Calculated properties

At the r²SCAN level, LiNiZnGa (F-43m) shows a formation energy from the elements of -0.3 eV atom⁻¹. According to r2SCAN+rVV10, triclinic RuGd6Cl10 (P-1) has a formation energy from the elements of -2.2 eV atom⁻¹. At the r²SCAN level, cubic GaZnPdRh (F-43m) shows a formation energy from the elements of -0.6 eV atom⁻¹. According to r²SCAN, ScCoPtIn (F-43m) has a formation energy from the elements of -0.7 eV atom⁻¹. At the r²SCAN level, Ca2NiCuGa (Imm2) shows a formation energy from the elements of -0.3 eV atom⁻¹. According to r2SCAN+rVV10, rhombohedral Al2InKCl8 (R-3) has a formation energy from the elements of -1.8 eV atom⁻¹. According to r²SCAN, tetragonal Al2PtIrCo2Mn2 (P-4m2) has a formation energy from the elements of -0.6 eV atom⁻¹. At the r²SCAN level, tetragonal Zn5Ni4Mn (P4/mmm) shows a formation energy from the elements of -0.2 eV atom⁻¹. At the r2SCAN+rVV10 level, monoclinic TcHg2F5 (C2/m) shows a formation energy from the elements of -1.8 eV atom⁻¹. According to r2SCAN+rVV10, orthorhombic BaSbTe3 (P212121) has a formation energy from the elements of -0.9 eV atom⁻¹. According to r2SCAN+U, triclinic SmMnSe2O6Cl (P-1) has a formation energy from the elements of -1.9 eV atom⁻¹. At the r²SCAN level, Rb6ThF12 (R-3) shows a formation energy from the elements of -3.0 eV atom⁻¹. According to r²SCAN, tetragonal Sn4ZnPt3Sr2 (P-4m2) has a formation energy from the elements of -0.8 eV atom⁻¹. At the r2SCAN+rVV10 level, monoclinic C8H12CdN6S4 (P21/c) shows a formation energy from the elements of -0.1 eV atom⁻¹. At the r²SCAN level, orthorhombic In3ZrMg2 (Cmmm) shows a formation energy from the elements of -0.3 eV atom⁻¹. At the r2SCAN+rVV10 level, monoclinic C4H12CoN2O6S2 (P21/c) shows a formation energy from the elements of -0.6 eV atom⁻¹. According to r²SCAN, NiMn2Te4 (C2/m) has a formation energy from the elements of -0.4 eV atom⁻¹. At the r²SCAN level, tetragonal ZnNi4Ca2Sb3 (P-4m2) shows a formation energy from the elements of -0.5 eV atom⁻¹. According to r²SCAN, orthorhombic Ni13Ho4C4 (Cmmm) has a formation energy from the elements of -0.4 eV atom⁻¹. At the r2SCAN+rVV10 level, orthorhombic Pb4PoS3 (Amm2) shows a formation energy from the elements of -0.5 eV atom⁻¹. According to r²SCAN, rhombohedral Co3Fe3Si2 (R3m) has a formation energy from the elements of -0.4 eV atom⁻¹. At the r2SCAN+rVV10 level, rhombohedral Cs6OBr3 (R-3c) shows a formation energy from the elements of -1.6 eV atom⁻¹. At the r²SCAN level, Ba2SrUO6 (R-3) shows a formation energy from the elements of -3.3 eV atom⁻¹. Experiment gives Ba2SrUO6 (perovskite type) a formation enthalpy of -3257.3 kJ/mol (298.15 K, solution calorimetry). According to r²SCAN, hexagonal CuSr2LiP2 (P-6m2) has a formation energy from the elements of -1.0 eV atom⁻¹. According to r²SCAN, orthorhombic MnVZr (Imma) has a formation energy from the elements of -0.2 eV atom⁻¹. According to r2SCAN+U, triclinic Li2MnVP2O8F2 (P-1) has a formation energy from the elements of -2.6 eV atom⁻¹. According to r2SCAN+rVV10, monoclinic BiRhY2 (P21/m) has a formation energy from the elements of -0.9 eV atom⁻¹. According to r²SCAN, K5RhO4F2 (Amm2) has a formation energy from the elements of -1.8 eV atom⁻¹. At the r2SCAN+U+rVV10 level, trigonal V3Rb6Br14 (P3) shows a formation energy from the elements of -1.5 eV atom⁻¹. According to r²SCAN, La5C2Cl9 (P-1) has a formation energy from the elements of -2.3 eV atom⁻¹. According to r2SCAN+rVV10, Sn3TeSe8 (R-3m) has a formation energy from the elements of -0.3 eV atom⁻¹. At the r²SCAN level, orthorhombic Al5Ti3 (Cmmm) shows a formation energy from the elements of -0.4 eV atom⁻¹.